Computed values

- ScZr$_{4}$N$_{5}$ (I4/m, No. 87), (110) slab, 20.3 Å thick film: TASK density of states within about 0.2 eV of the Fermi level 0.243 states/eV per atom